compound & system & theory & smallest H-acceptor separation among adsorbate-donated O-H···N hydrogen bonds [angstrom] & largest O-H bond length change, adsorbed minus free molecule [angstrom] & largest C-H bond length change, adsorbed minus free molecule [angstrom] & largest C-O bond length change, adsorbed minus free molecule [angstrom] \\
\hline
MeOH adsorbed on β-Si3N4(0001) with 6.0 Si-H and 6.0 NH per nm² & adsorbed as the whole molecule, 0.67 per square nanometre & r2SCAN+rVV10 & 2.06 & 0.015 & 0.008 & 0.001 \\